With r2SCAN, we obtain for the 13 non-hydroxyl O atoms (those within 4 Å of the defect) at interstitial H (charge -1; as a hydroxyl; nearest metals Ga at 2.3 Å, Zn at 2.5 Å, Zn at 2.6 Å, In at 3.0 Å and Zn at 3.1 Å) in amorphous InGaZnO$_{4}$ cooled from the melt at 3 K/ps (remark: not checked against measurements; a learned potential made the glass; it may ionize in a larger cell; metals trap two of the electrons, and in HSE06 such forms are almost never as stable as charge +1; without the cell's charged background, about 0.2 eV higher per unit of positive charge) an average initial-state O 1s core-level binding energy shift relative to the same atoms in the defect-free structure of -0.02 eV. With RPBE on rescaled PBEsol geometries, we obtain for the (3 3 $\bar{2}$) face of WSi$_{2}$ (C11b structure, unreconstructed, vicinal to (110), third lowest-energy edge termination in PBEsol at midway chemical potentials, whose least coordinated atom is W with 5 neighbours, with 1 fewer Si atom per period than the crystal and its terraces would have) (remark: not checked against measurements) a surface energy per unit area (chemical potentials midway between the pure elements' limits) of 2.53 J m-2.